* Cu3CoNi2P3 (Amm2), -0.5% equibiaxial strain in (010): PBE lattice constant a 3.510 angstrom, lattice constant b 10.31 angstrom, cell parameter along the c axis 5.881 angstrom, density ρ 7.172 g cm⁻³, avg. NN distance rNN 2.295 angstrom, shortest P–neighbor distance in the first coordination shell 2.207 angstrom
* SrCaRu2O6 (I-42m), under an applied pressure of 8 GPa: PBEsol lattice constant a 5.344 angstrom, cell parameter along the c axis 7.785 angstrom, density ρ 6.361 g cm⁻³, avg. NN distance rNN 2.040 angstrom, shortest O–neighbor distance in the first coordination shell 1.946 angstrom, maximum first-shell bond length around oxygen 1.950 angstrom